First-principles data

harmonic transition-state theory on optB88-vdW//rev-vdW-DF2 gives ligand loss from adsorbed Al(CH₃CH(CH₂)CH₃)3I to adsorbed Al(CH₃CH(CH₂)CH₃)2I plus adsorbed CH₃CH(CH₂)CH₃ on D0₂₃ ZrAl₃(110) with Al termination (remark: the same calculation in rev-vdW-DF2 missed its lab check on barriers; an earlier saddle may be higher; the saddle is mainly another motion than the bond's breaking) a log10 of the reverse rate constant in s⁻¹ at 300 °C, per site at unit coverages of 3.6.
r2SCAN meta-GGA predicts that a Ga atom (with a share of the trapped electrons; neighbours O at 1.89, 1.91 and 2.00 Å; nearest metal Ga at 2.54 Å; 1.4 Å from the defect) at an O vacancy (charge 0; the missing O was bonded to 3 Ga; nearest metals Ga at 1.4 Å, Ga at 1.7 Å, Ga at 2.3 Å, Ga at 3.0 Å and Ga at 3.6 Å) in amorphous Ga2O3 (remark: a learned potential made the glass) has a number of s electrons gained within the atom's sphere on introducing the defect of 0.11.
DFT (PBEsol) predicts that the band of the antisymmetric C-H stretch of CH3 bonded to C (2 modes per cell) at the reacting site after the step Ge-H* + Hf(NEtMe)4 → Ge-NEtMe* + HfH(NEtMe)3 on Ge(100)-(2×1):H with one H bonded to each Ge of every dimer (1.3 nm² per periodic cell) (remark: not checked against measurements; the product may have lower forms) has an IR band intensity per simulation cell (electric field along the surface normal) of 5.2 km/mol.
r2SCAN-D4/SMD//B3LYP-D4 gives Si–Ge bond cleavage in SiH₂(GeH₃)-GeH₃ (a cluster model of SiGe) by HF₂⁻ in aqueous solution (1 additional explicit water molecule(s), etchant 1 mol/L, associative pathway) (remark: this method missed its lab check; with so few waters the separated reactants lie too high, so the etchant seems too reactive) a Gibbs free energy of association of the separated reactants into the reactant complex at 25 °C of 30.4 kJ mol⁻¹, a Gibbs free energy of the first transition state (Si-F bond formation) relative to the separated reactants at 25 °C of 66.6 kJ mol⁻¹, a ΔG(separated reactants → intermediate adduct) at 25 °C of 52.4 kJ mol⁻¹, a G_rel of the second TS (Si–Ge bond rupture with 2 H transfers, 25 °C, isolated reactants = 0) of 87.1 kJ mol⁻¹ and a Gibbs free energy of the product complex relative to the separated reactants at 25 °C of -43.7 kJ mol⁻¹.
r2SCAN meta-GGA predicts that Mo-doped MgZnO₂ (Pmc2₁) with 3.12% of the Mg sites replaced by Mo (6.6×10²⁰ cm⁻³) (ordered alloy, periodic array of neutral dopants, at the undoped r2SCAN lattice, site symmetry 1, no spin-orbit coupling) (remark: not checked against measurements; another form is close in energy, and other methods may prefer it) has a Fermi-surface band velocity as a fraction of the undoped band's, corrected for folding by the dopant superlattice of 0.95, a spectral weight of the band crossing EF after unfolding of 94 %, a fraction of the band's weight on molybdenum at the Fermi surface of 4.8 % and a pre-doping band weight on the replaced atom at EF of 0.3 %.
HSE06 hybrid DFT predicts that Be on Al's site next to Mg on Al's site in wurtzite AlN (P63mc) (charge 0, spin 1, about C1 symmetry, nucleus: Al with 4 N at 1.87 to 1.90 Å, 1.89 Å from the atom with the most spin) (remark: the isotropic part lacks core polarization) has an a_iso(²⁷Al) of -13.8 MHz and a b(²⁷Al) = (A∥ − A_iso)/2 of 0.55 MHz.
optB88-vdW//rev-vdW-DF2 predicts that the dissociation of Ta(CH₃)₂(NH₃)Cl₂* into Ta(CH₃)₂(NH₂)Cl₂* and H* on N-terminated ε-TaN(101̄1) (remark: this method puts whole depositions too far uphill; a bond is so stretched that an adsorbate may be little more than its pieces) has a surface reaction energy ΔE, each adsorbate in its own cell of -1.26 eV.
PBEsol on HSE06 geometries gives a P dopant on a C site complexed with a vanadium dopant on a Si site in 4H-carborundum (4H polytype, charge +1, spin 1/2, on the quasi-cubic site of C and the quasi-cubic site of Si, about Cs symmetry, nucleus: P with 3 Si at 2.17 Å and 1 V at 2.31 Å, part of the defect, 2.31 Å from the atom with the most spin) (remark: the isotropic part lacks core polarization; in a test radical the isotropic part was over 25% off the all-electron value) an isotropic hfcc a(³¹P) of -62.3 MHz and an anisotropic part of the ³¹P hyperfine tensor, (A∥ − a_iso)/2 of -1.65 MHz.
HSE06 on r2SCAN geometries gives an O atom (bonded to 1 In and 2 Ga; 1.81 Å from the defect) at interstitial H (charge -1; as a hydroxyl; nearest metals Ga at 2.5 Å, Ga at 2.5 Å, Ga at 2.7 Å, Ga at 2.9 Å and Zn at 2.9 Å) in amorphous multicomponent oxide with In, Ga and Zn cations in a mole ratio of 1:4:1 (remark: such values missed their lab check; a learned potential made the glass; metals trap two of the electrons, and in HSE06 such forms are almost never as stable as charge +1; includes a lasting rearrangement of the glass) a C_Q(¹⁷O) of 4.43 MHz.
TASK gives a Ga vacancy near the interface of SiO2 on the polar faces of Al0.25Ga0.75N (5.8 Å into the Al0.25Ga0.75N from interface 1, the metal face, (0001), of Al0.25Ga0.75N against SiO2, at a site bonded to 4 N) (remark: one site in one model; shallow levels aren't counted; the defect moves or rebonds away from this site) a preferred charge state in the p-type limit (Fermi level at the Al₀.₂₅Ga₀.₇₅N VBM) of 3 e and a stable charge state for the Fermi level at the Al₀.₂₅Ga₀.₇₅N conduction band minimum of -3 e.
PBEsol ΔSCF on r2SCAN+rVV10 geometries gives an N atom (in C6H4N3; bonded to N and C) of reacted benzotriazole (split into C6H4N3 (on Hf) and H (on O)) on clean m-HfO₂(1̄11) (0.76 nm⁻² coverage) (remark: not checked against measurements; other products may be lower) a core-level N 1s binding-energy shift (relative to N bonded to N and C in gaseous benzotriazole) of -1.02 eV.
rev-vdW-DF2 gives the reaction Sc(N(CH3)2)* + H* → Sc* + HN(CH3)2* on Sc/Si-terminated ScSi(010) (axes c < a < b) (remark: this method missed its lab check; the saddle is only one stage's, and another may be higher; DFT didn't follow the whole path) a transition-state energy relative to the separately adsorbed reactants of 1.66 eV.
optB88-vdW//rev-vdW-DF2 gives the cleavage of CH₂C(C)O* into CH₂CC* and O* on Al/Cu-terminated η2-CuAl(001) (setting with b shortest and a longest) (remark: the same calculation in rev-vdW-DF2 missed its lab check; the surface itself rearranges) an Ea from the adsorbed reactant of 1.13 eV.
RPBE//rev-vdW-DF2 predicts that the surface reaction WCl₅* → WCl₄* + Cl* on silicon-terminated tetragonal WSi₂(112) precovered with 4.8 CH₃/nm² (slab cell with a surface area of 1.24 nm²) (remark: an adsorbed state may be short-lived; the surface itself rearranges; the layer rearranges into a higher form than its reference, and a lower one may exist; getting through the layer probably has a higher barrier; the reactant is unbound in this method, so this means little) has an Ea from the adsorbed reactant of 2.34 eV.
RPBE//rev-vdW-DF2 predicts that the reaction Ir(acac)(CO)2* → Ir(CO)2* + acac* on Ir(111) precovered with 23.0 B per nm² (1.61 nm² cell, acac: acetylacetonate) (remark: the layer has a lower arrangement that the search missed; the search may have missed a lower arrangement of the layer; DFT didn't follow the whole path) has an Ea from the adsorbed reactant of 0.50 eV, a transition-state energy referenced to the vapor-phase reactant of -0.08 eV and a transition-state energy relative to that on the clean surface, both referenced to the gas phase of -0.58 eV.
rev-vdW-DF2 predicts that CH₃N(CH₂)CH₂CH(CH₃)O on the Al/Cu-terminated (101) facet of the θ phase of CuAl₂ (remark: the surface itself rearranges) has a smallest bond length between C of the adsorbate and Al of the surface of 2.05 angstrom, a smallest bond length between N of the adsorbate and Al of the surface of 2.17 angstrom, a smallest bond length between O of the adsorbate and Al of the surface of 1.86 angstrom, a longest C-N bond length in the adsorbate of 1.51 angstrom, a max. C-C bond length (adsorbate) of 1.53 angstrom and a C–O bond distance in the adsorbate of 1.45 angstrom.
r2SCAN+rVV10 predicts that Ca-Sn co-doped wurtzite GaN with 4.17% Ca and 4.17% Sn on the cation sites (fully relaxed, single Ga₄₄Ca₂Sn₂N₄₈ SQS) has a mean Born effective charge of N, ⊥ c of -2.65 e and a mean Z*∥(N), parallel to c of -2.79 e.
r2SCAN ΔSCF predicts that a Ca dopant on a Ga site complexed with a Ge dopant on a Ga site in hexagonal gallium mononitride (charge 0, atom: N with 1 Ge at 1.83 Å, 2 Ga at 1.93 Å and 1 Ca at 2.25 Å, 1.8 Å from the defect) (remark: such values missed their lab check) has a N 1s core-electron binding energy shift (ΔCEBE) relative to the pristine lattice of -0.25 eV, an initial-state component of the nitrogen 1s XPS chemical shift, referenced to the defect-free host of -0.40 eV and a final-state contribution to the N 1s core-level shift relative to the perfect crystal of 0.15 eV.
r2SCAN ΔSCF on HSE06 geometries predicts that a Si atom (bonded to 3 O at 1.60 to 1.63 Å and 1 Si at 2.37 Å; 1.3 Å from the defect's centre; 4.0 Å into the amorphous SiO2 from the interface) at an O vacancy (charge 0; 4.6 Å into the amorphous SiO2 from the interface) in a stack of layer of (001)-oriented m-HfO₂ with an amorphous SiO₂ underlayer (remark: atoms' shifts narrowly missed their lab check; one small model of the interface; the frozen core made Si's shifts 12% too large in test molecules) has a Si 2p binding energy shift with respect to the same atom without the defect of -0.79 eV.
B3LYP-D4/C-PCM predicts that the second transition state for Si-N bond cleavage in the silicon nitride cluster model SiF₃-N(SiH₃)₂ by H₃PO₄ in water (1 further explicit water, etchant at 1 mol/L, associative path; at this point: H transfer) has an internuclear distance of the scissile Si–N bond to the leaving group of 1.801 angstrom and an imaginary frequency magnitude of 1011 1/cm.
r2SCAN+rVV10 gives Ca-Zr co-doped h-BN-like AlN (16.7% Ca, 16.7% Zr of cation sites), constrained to be planar (+2% biaxial strain relative to the wurtzite phase's (0001) plane, one Al₃₂Ca₈Zr₈N₄₈ SQS cell) a V/N_cation of 22.47 Å³, a c/a lattice parameter ratio of 1.354 and a σin-plane, mean (+ tensile, − compressive) of -12.3 GPa.
r2SCAN + Kubo-Greenwood on PBEsol geometries predicts that carbon atoms inserted at random interstitial positions in cobalt monosilicide (CoSi) (P2₁3, no. 198) (3.1 for every 100 sites of the host lattice, starting from ferromagnetic order, stationary atoms, mean over transport directions) (remark: not checked against measurements; unreliable and perhaps mostly an artifact, as the method gives even the perfect crystal a sizable resistivity; the host has few or slow carriers, so it may be off severalfold; the interstitials may not be on their most stable site; another site could change it twofold or more; this functional tends to overestimate metals' moments) has a spin-resolved residual resistivity for spin aligned with the starting magnetization of 840 micro-ohm cm and a residual resistivity ρ_↓ of the spin channel antiparallel to the initial magnetic moments of 870 micro-ohm cm.
optB86b-vdW predicts that a bilayer of α-In2Se3-type Al2Te3 (fourfold side up) on α-In2Se3-type Al2Te3 (fourfold side down) in AbBcA AbCcA stacking (site letters run upward through the stack, cations lowercase and anions uppercase) (remark: not checked against measurements; sensitive to the choice of valence shells) has an energy above the AbBcA BcAaB stacking of 105.24 meV per unit cell and an interlayer distance between facing atomic planes of 4.155 angstrom.
DD-r2SCAN predicts that a C dopant on an O site complexed with a Zr dopant on an Al site in alpha-aluminum(III) oxide (R3̄c, no. 167) (global-minimum configuration found for each charge state) (remark: the supercell may bias an open shell's anisotropy; not checked against measurements) has a minimum principal component of the elastic dipole tensor for q = 0 (positive = expansive) of 21.2 eV, a middle principal value of the elastic dipole tensor Pij at q = 0 (positive = expands the crystal) of 27.5 eV and a largest eigenvalue of the defect force-dipole tensor at charge 0 (positive when the defect expands the lattice) of 32.6 eV.
r2SCAN+rVV10 predicts that a surface O atom (bonded to Si, and to Nb of the adsorbate; level with the adsorbate-free surface's top heavy atom; one of 2 alike) beside the adsorbed product of the step O-H* + O-NbCl4* → (O)2NbCl3* + HCl (earlier: NbCl5 binds at O-H and loses Cl as HCl) on am-SiO₂ with a surface OH concentration of 4.1 per nm² (0.69 nm⁻² coverage) (remark: one small patch, and a learned potential made the glass; the surface is metastable, as it has a lower form; the product may have lower forms) has a bonded O–Si distance of 1.62 angstrom and an O–Nb bond length to the adsorbate of 1.89 angstrom.
HSE06 ΔSCF on r2SCAN geometries predicts that an I dopant on a Te site in cubic cadmium(II) telluride (charge +1, atom: Te with 4 Cd at 2.79 to 2.86 Å, 4.7 Å from the defect) (remark: such values missed their lab check, which had only other elements) has a Te 3d core-electron binding energy shift (ΔCEBE) relative to the pristine lattice of 0.31 eV.
RPBE on rescaled r2SCAN geometries gives a substrate-free layer, 1.19 nm thick, parallel to the (110) plane of zirconium disilicide (ZrSi₂) (Cmcm, no. 63) ([001] transport at 300 K, 20-atomic-layer slab with two Si-terminated surfaces, each cleaved 0.37 Å above the underlying Si layer) (remark: not checked against measurements) a ballistic conductance per unit width G/W of 3.88 G₀/nm, a specific ballistic conductance Gb/A of 0.250 ×10¹⁵ S/m², a ballistic conductance per unit area normalised by its bulk value of 0.657 and a CRTA conductivity divided by the bulk value at identical τ of 0.370.
HSE06 hybrid DFT gives In on Si's site next to Pt on Si's site in diamond cubic Si (Fd-3m) (charge 0, spin 1/2, about Cs symmetry, nucleus: In with 3 Si at 2.54 to 2.55 Å and 1 Pt at 2.63 Å, part of the defect, 3.95 Å from the atom with the most spin) (remark: the isotropic part lacks core polarization) an A_iso(¹¹⁵In) of -79.9 MHz and a ¹¹⁵In anisotropic HF coupling A_aniso (A∥ = A_iso + 2A_aniso) of 6.67 MHz.
B3LYP-D4/C-PCM gives the third transition state in the aqueous cleavage of the Ti-N bond of Ti(OOH)(OH)2-NHTi(OH)3 (a cluster model of titanium nitride in peroxide) by H2O2 (keeping its O-O bond) (3 further explicit waters, etchant at 1 mol/L, a path on which the metal first binds the new group; at this point: H transfer) an internuclear distance of the scissile Ti–N bond to the leaving group of 2.149 angstrom and an imaginary frequency magnitude of 669 1/cm.
transition-state theory on r2SCAN+rVV10 predicts that a single Pd adatom at a close-packed step of Ag(100) (remark: this method missed its lab check on barriers) has a jump rate per path parallel to the step at its foot, 25 °C of 50000 s⁻¹, a jump rate per path parallel to the step at its foot, 100 °C of 1.8e+06 s⁻¹, a jump rate per path parallel to the step at its foot, 250 °C of 1.1e+08 s⁻¹ and a jump rate per path parallel to the step at its foot, 400 °C of 1.1e+09 s⁻¹.
r2SCAN meta-GGA gives the Si_Ru-N_i pair in elemental ruthenium (Ru) (P6₃/mmc, no. 194) (supercell of 96 sites, pair distance 4.50 Å, 1 shared host neighbour, N with 6 neighbouring Ru) (remark: not checked against measurements; the interaction reaches far, so further shells and periodic images may matter) a binding energy of the complex (positive if association is favoured) of 0.108 eV.
r2SCAN meta-GGA gives Mo diffusion via vacancies in iridium monosilicide (IrSi) (Pnma, no. 62) (Ir-site species + V_Ir pair, cell setting with b < a < c) a Bader charge on Mo in the most stable configuration of 0.61 e, a Mo magnetic moment in the lowest-energy configuration of 0.75 Bohr magnetons, a ΔV_rel (ground state) of -2.1 Å³, a minimum Mo-Si distance in the ground state of 2.46 angstrom and a minimum Mo-Ir distance in the ground state of 2.74 angstrom.